C6H16B2Cl4N2 in P-1, +3% biaxial strain in the (001) plane by r2SCAN+D3(BJ)-ATM -> hole mass (harmonic mean over directions) 4.394 m_e
La5AgS8 in I-4, tetragonal, -0.8% (100) biaxial strain by HSE06 hybrid DFT (remark: doubtful) -> hole mass (harmonic mean over directions) 1.178 m_e
Li3La3Pd2PtSi3 in Imm2, orthorhombic by DFT (PBEsol) (remark: doubtful) -> hole mass (harmonic mean over directions) 0.278 m_e
N in P-1, -0.75% uniaxial strain along [010] by rev-vdW-DF2 (remark: doubtful) -> hole mass (harmonic mean over directions) 5.018 m_e
MgAl2SiO6 in R-3 by TASK -> hole mass (harmonic mean over directions) 1.901 m_e
Ge2H4O2SSe in Pc, at 1 GPa by GAM -> hole mass (harmonic mean over directions) 1.095 m_e
BaSnZrTiO6 in P4mm, tetragonal by DFT (PBEsol) (remark: doubtful) -> hole mass (harmonic mean over directions) 0.712 m_e
Sc3InGaN5 in Imm2, orthorhombic, -3% (001) biaxial strain by r2SCAN meta-GGA -> hole mass (harmonic mean over directions) 0.469 m_e, energy relative to the unstrained cell 31.44 meV/atom, mean in-plane stress, positive in tension -15.06 GPa
LaInCaTe3 in Cmcm, orthorhombic by r2SCAN meta-GGA -> hole mass (harmonic mean over directions) 0.621 m_e
NiTiO3 (nickel titanium oxide) in R3, rhombohedral by r2SCAN meta-GGA -> hole mass (harmonic mean over directions) 2.310 m_e, largest spin moment on one atom 1.637 μB [experiment: NiTiO3 (trigonal, R-3): ordered moment = 2.2 μB (for Ni, 4.2 K)]
NiO (nickel monoxide) in R-3m, rhombohedral, +1.5% strain along the [1-100] axis, no transverse cell relaxation by TM (remark: doubtful) -> hole mass (harmonic mean over directions) 0.915 m_e [experiment: unstrained NiO (rocksalt, Fm-3m): hole mass = 6 m_e]
zinc gallium oxide spinel, under uniaxial strain of -0.8% in the [001] direction by DFT (PBEsol) (remark: doubtful) -> hole mass (harmonic mean over directions) 1.623 m_e
CsKSn2As2 in P3m1, trigonal by rSCAN -> hole mass (harmonic mean over directions) 0.322 m_e
C10H8I2N2Pt in C2/c by DFT-LDA -> hole mass (harmonic mean over directions) 3.562 m_e
Ca2HfO4 in I4/mmm by rSCAN -> hole mass (harmonic mean over directions) 1.403 m_e
Ga2InB3N6 in P-62m, hexagonal by rev-vdW-DF2 (remark: doubtful: it relaxed to a cell whose proportions differ from the given one's by over 8%) -> hole mass (harmonic mean over directions) 0.431 m_e
Ag2MgSiO4 in I-4, tetragonal, P = 6 GPa by TASK (remark: doubtful) -> hole mass (harmonic mean over directions) 2.470 m_e
V2Se5 in Pmmn, orthorhombic by r2SCAN+D3(BJ) -> hole mass (harmonic mean over directions) 0.770 m_e, median energy of the optical transitions 2.017 eV
CO2 (carbon dioxide) in Cmce, orthorhombic, P = 0.5 GPa by rVV10 -> hole mass (harmonic mean over directions) 2.624 m_e
BaSrZnBi2 in Cmc2_1, orthorhombic by r2SCAN meta-GGA (remark: doubtful: the gap is so narrow that the bands may be inverted) -> hole mass (harmonic mean over directions) 0.147 m_e
Y4N2STeSe in P-1, triclinic, ordered, space group P-1, 80% unlike pairs by DFT (PBEsol) (remark: doubtful) -> hole mass (harmonic mean over directions) 0.457 m_e
ScOI in Pmmn by rVV10 -> hole mass (harmonic mean over directions) 0.901 m_e
Cd5BeS3Se3 in P3m1, trigonal by DFT (PBEsol) -> hole mass (harmonic mean over directions) 0.311 m_e
C18H10Cl2O2S2 in P-1, triclinic by rVV10 -> hole mass (harmonic mean over directions) 5.660 m_e